First-principles data

At the r²SCAN+U level, CoRh2TeO8 in Cmmm, no. 65 shows a net spin moment of 0.00 μB/atom.

According to r2SCAN, Lu2Cu(SO4)2(TeO3)2 in P-1 has a net spin moment of 0.00 μB/atom.

According to r2SCAN, BaSrAl in I4mm, no. 107 has a net spin moment of 0.11 μB/atom.

According to r²SCAN+U, BaCaCuF6 in Imma, no. 74 has a net spin moment of 0.00 μB/atom.

According to r²SCAN+U, Cu2NiIrO6 in R3, no. 146 has a net spin moment of 0.10 μB/atom.

At the r2SCAN level, YRh4O8 in R-3m shows a net spin moment of 0.08 μB/atom.

According to r2SCAN, ZrMn6Ga2Sn4 in P6/mmm, no. 191 has a net spin moment of 0.00 μB/atom.

At the r2SCAN level, YAl in Cmcm, no. 63 shows a net spin moment of 0.14 μB/atom.

At the r²SCAN+U+rVV10 level, Rb2CeCuCl8 in P-1, no. 2 shows a net spin moment of 0.00 μB/atom.

According to r2SCAN, CaPaWO6 in P-31c, no. 163 has a net spin moment of 0.11 μB/atom.

According to r2SCAN, NaFeVS3 in P2_1/m, no. 11 has a net spin moment of 0.00 μB/atom.

At the r²SCAN+rVV10 level, K2NiVS4 in Fddd shows a net spin moment of 0.00 μB/atom.